BaCaCu₁₀ (Pmmm, no. 47) by DFT-r2SCAN -> absorption of a small sphere in water (400 to 700 nm) 27 μm²/μm³, absorption of a small sphere in water (700 to 1350 nm) 3.9 μm²/μm³
AlInV₄ (P4/mmm, no. 123) by DFT-r2SCAN -> nearest neighbours (V–V) 2.55 Å, nearest neighbours (V–Al) 2.72 Å, nearest neighbours (V–In) 2.88 Å
goosecreekite (CaAl₂Si₆O₁₆·5H₂O) by DFT-HSE06 -> calculated least direct gap 7.12 eV, calculated band gap with spin-orbit coupling 7.09 eV
Na3BaSr2BiSb2 (Amm2) by r²SCAN+rVV10 -> field gradient Vzz (Ba) 9.63 ×10²¹ V/m², field gradient's asymmetry (Ba) 0.13, quadrupole coupling size (Ba) 55.0 MHz, highest NQR line (Ba) 27.6 MHz, field gradient Vzz (Sr) 5.00 ×10²¹ V/m², field gradient's asymmetry (Sr) 0.05
Mg6PtAu12 (R-3) by DFT-r2SCAN -> states at the Fermi level per eV per atom of its element (Pt 5d) 0.25, states at the Fermi level per eV per atom of its element (Au 5d) 0.061
AgCl₆Mn₂ (P-31m, no. 162) by r²SCAN+U -> states at the Fermi level per eV per atom of its element (Ag 4d) 0.79, states at the Fermi level per eV per atom of its element (Mn 3d) 0.46, states at the Fermi level per eV per atom of its element (Cl 3p) 0.45
CrFe2Ni (I-4m2) by DFT-r2SCAN -> volume 12 Å³/atom
IrMg₂Nb (F-43m, no. 216) by DFT-r2SCAN -> electrons per atom (filled shells, Nb 4d) 4.8, band centre from the valence band top (filled shells, Nb 4d) -2.09 eV, electrons per atom (filled shells, Ir 5d) 8.1, band centre from the valence band top (filled shells, Ir 5d) -2.91 eV
Heusler Pd2ZrAl (Fm-3m) by DFT-r2SCAN -> volume 17 Å³/atom
CrNi₅Rh₆ (Cmmm, no. 65) by DFT-r2SCAN -> volume 13 Å³/atom
C₆H₄Ag₂N₂O₅ (P2₁/c, no. 14) by r²SCAN+rVV10 -> electron mass (at 2° from c) 7.3 m_e, electron mass (at 2° from the normal to the bc plane) 22 m_e
C₁₈H₁₆N₁₄O₂Zn (P-1, no. 2) by r²SCAN+rVV10 -> energy above hull 235 meV/atom, cohesive energy 4.97 eV/atom, density 1.87 g/cm³
AlCu₅ (P-62m, no. 189) by DFT-r2SCAN -> states at the Fermi level per eV per atom of its element (Cu 3d) 0.086, states at the Fermi level per eV per atom of its element (Al 3p) 0.41
Os2O5 (C2/c) by DFT-r2SCAN -> mean Bader charge (Os) 2.37 e, mean Bader charge (O) -0.95 e
Br₄CsKPb (I4mm, no. 107) by r²SCAN+rVV10 shifted to the HSE06 gap -> refractive index at long wavelengths 1.88, electronic permittivity 3.54, refractive index at 589 nm 1.99, birefringence at long wavelengths 0.059, birefringence at 589 nm 0.119, Abbe number 8.5
Mn₂TaTi (P4/mmm, no. 123) by DFT-r2SCAN -> resistivity times mean free path along worst axis 10.1 ×10⁻¹⁶ Ω m², spin polarisation of current -22 %